HSE06 predicts that Mo2SSe3 (Imm2) (+2% biaxial strain in the (010) plane) has a calculated min. direct gap of 1.300 eV. PBEsol gives Sr2TeO5 (C2/c) a calculated min. direct gap of 2.614 eV.